Simulation summary

LiBC(11-20) in P6_3/mmc, No. 194, 6.9 Å thick
functional: vdW-DF-cx
remark: doubtful: it includes the strain energy of another functional's geometry
surface energy σ: 3.05 J m⁻²

VRh2 in Pnma, (100) surface, 10.3 Å film
functional: HSE06
remark: doubtful: it includes the strain energy of another functional's geometry
surface energy σ: 2.76 J m⁻²

ZrScSe(101) in P4/nmm, No. 129, 10.4 Å thick
functional: WC
remark: doubtful: it includes the strain energy of another functional's geometry
surface energy σ: 1.76 J m⁻²

CsAuF6 in R-3, (11-20) surface, 11.9 Å film
functional: optB88-vdW
remark: doubtful: it includes the strain energy of another functional's geometry
surface energy σ: 0.23 J m⁻²

Ga4InAs5(100) in I-4m2, No. 119, 4.1 Å thick
functional: r²SCAN
surface energy σ: 0.54 J m⁻²

BeCu2I4 in I-42m, (101) surface, 5.3 Å film
functional: SevenNet-0 (machine-learned potential)
surface energy σ: 0.06 J m⁻²

Rh8Ru(100) in I4/mmm, No. 139, 4.0 Å thick
functional: PET-OMat-S (machine-learned potential)
surface energy σ: 2.33 J m⁻²

BeCd2O3 in Cmc21, (110) surface, 10.0 Å film
functional: r2SCAN+D3(BJ)-ATM
surface energy σ: 2.06 J m⁻²

ZnIr2Hf(110) in Fm-3m, No. 225, 6.6 Å thick
functional: vdW-DF3-opt2
remark: doubtful: it includes the strain energy of another functional's geometry
surface energy σ: 2.29 J m⁻²

Ag2AuPt(010) in C2/m, No. 12, 4.2 Å thick
functional: GGA-PBEsol
surface energy σ: 1.52 J m⁻²

AgRbH2Br4(100) in I222, No. 23, 9.2 Å thick
functional: TPSS
remark: doubtful: it includes the strain energy of another functional's geometry
surface energy σ: 0.15 J m⁻²

AgRuScY(110) in P4mm, No. 99, 11.7 Å thick
functional: PET-OMat-S (machine-learned potential)
surface energy σ: 1.16 J m⁻²